{"compound": "porous OSG low-k dielectric (SiCOH) with Si:CH3 = 3:2 (represented by Si27C18O45H54)", "system": "reaction Si-CH3 + H2 → Si-H + CH4 of one molecule with one Si-CH3 bond, lowest-lying among such bonds considered", "method": "r2SCAN+rVV10", "remark": "this method missed its lab check on reaction energies; the glass is a bond-switching model", "final-state energy relative to the free reactant molecule and pristine glass (by-product in the gas phase, negative if exoergic) [eV]": -0.07}
{"compound": "amorphous In-Ga-Zn oxide (In:Ga:Zn = 1:3:6)", "system": "O atom (bonded to 1 In, 1 Ga and 1 Zn; 3.39 Å from the defect) at interstitial H (charge -1; as H on metal; nearest metals Ga at 1.7 Å, Zn at 1.8 Å, Ga at 2.2 Å, Ga at 2.6 Å and In at 3.5 Å)", "method": "HSE06 on r2SCAN geometries", "remark": "such values missed their lab check; a learned potential made the glass; usually not the lowest form at this charge", "electric quadrupole coupling constant C_Q of the O-17 nucleus [MHz]": 4.68}
{"compound": "wurtzite AlN", "space_group": "P63mc", "system": "C on N's site, charge +2, spin 1/2, about Cs symmetry, nucleus: Al with 3 N at 1.81 Å and 1 C at 2.00 Å, 2.0 Å from the atom with the most spin", "method": "DD-PBE0 on HSE06 geometries", "remark": "this charge is never the stable one; the ground state is unsure; the isotropic part lacks core polarization", "²⁷Al isotropic hyperfine coupling constant [MHz]": -10.6, "²⁷Al dipolar hyperfine coupling b (A∥ = a_iso + 2b) [MHz]": 0.91}
{"compound": "an isolated pair of neutral Be and Br atoms", "system": "lowest electronic state found", "method": "scalar-relativistic r2SCAN", "ε_HOMO(R = 0.8 Å) [eV]": -3.00, "ε_HOMO(R = 0.9 Å) [eV]": -3.68, "ε_HOMO(R = 1 Å) [eV]": -4.16, "ε_HOMO(R = 1.1 Å) [eV]": -4.37, "ε_HOMO(R = 1.2 Å) [eV]": -4.47, "ε_HOMO(R = 1.3 Å) [eV]": -4.55}